Calculated properties

Crystal; Method; Remark; Result
Ga(001)/Ge2Sb2Te5(0001) interface; r²SCAN+rVV10; this method failed a lab check: work of separation; ideal work of separation 0.63 J m-2
La(111) in contact with Al-terminated Ti2AlC(0001); r²SCAN+rVV10; -; "ideal work of separation 2.38 J m-2; work of adhesion (limited to the metal's work of cohesion) 1.70 J m-2; Young contact angle θY 0 deg; metal–substrate distance 2.54 Å"
Te(10-10)/KSnAs(10-10) interface; r²SCAN+rVV10; -; "ideal work of separation 0.49 J m-2; shortest distance across the interface 2.68 Å; interface dipole 1.35 eV"
Cm ScAl3N4(010) [wurtzite (11-20)] on P-3m1 CaCd2As2(0001); r²SCAN+rVV10; -; "ideal work of separation 1.16 J m-2; shortest distance across the interface 2.24 Å; interface dipole -0.52 eV"
CuInSe2(110)/SrCuAs(10-12) interface; r²SCAN+rVV10; -; "ideal work of separation 1.19 J m-2; shortest distance across the interface 2.35 Å; interface dipole 1.37 eV"
Cr(110) in contact with Nb2O5(100); r²SCAN+rVV10; this method failed a lab check: a work of adhesion's change between two substrates; "ideal work of separation 2.15 J m-2; work of adhesion (limited to the metal's work of cohesion) 2.15 J m-2; Young contact angle θY 108 deg"
F-43m ZnS(110) on I-42d ZnGeP2(110); r²SCAN+rVV10; -; "work of separation W_sep 1.56 J m-2; minimum film–substrate interatomic distance 2.30 Å; interface dipole -0.16 eV"
Pt(001) in contact with HfGeO4(001); r²SCAN+rVV10; this method failed a lab check: a work of adhesion's change between two substrates; "ideal work of separation 0.98 J m-2; work of adhesion (limited to the metal's work of cohesion) 0.98 J m-2; Young contact angle θY 127 deg"
Ir(001) on SrMoO4(112) (scheelite structure); r²SCAN+rVV10; this method failed a lab check: a work of adhesion's change between two substrates; "ideal work of separation 0.99 J m-2; work of adhesion (limited to the metal's work of cohesion) 0.99 J m-2; Young contact angle θY 136 deg"
Pm-3m SrTl(110) on Pbcn Rh2O3(001); r²SCAN+rVV10; this method failed a lab check: work of separation; ideal work of separation 2.92 J m-2
NdZn(111)/Ca2Pt3O8(0001) interface; r²SCAN+rVV10; this method failed a lab check: work of separation; ideal work of separation 3.12 J m-2
Ti3InN(100)/Ni2B(110) interface; r²SCAN+rVV10; -; "ideal work of separation 4.05 J m-2; shortest distance across the interface 1.99 Å; Φ(Ti3InN) − Φ(Ni2B) -1.10 eV"
TiN(001) in contact with Nb2O5(111); r²SCAN+rVV10; this method failed its lab check; "ideal work of separation 1.42 J m-2; work of adhesion (limited to the metal's work of cohesion) 1.42 J m-2; Young contact angle θY 102 deg"
F-43m InAs(111)A on P-3m1 MgBe2N2(0001); r²SCAN+rVV10; -; "ideal work of separation 0.51 J m-2; shortest distance across the interface 2.73 Å; interface dipole 0.73 eV"
Pd2Si(10-10)/Co2MnSn(111) interface; r²SCAN+rVV10; -; "ideal work of separation 4.04 J m-2; shortest distance across the interface 2.29 Å; Φ(Pd2Si) − Φ(Co2MnSn) 0.52 eV"
Ag(111) in contact with CaF2(110); r²SCAN+rVV10; this method failed a lab check: a work of adhesion's change between two substrates; "ideal work of separation 0.45 J m-2; work of adhesion (limited to the metal's work of cohesion) 0.45 J m-2; Young contact angle θY 129 deg"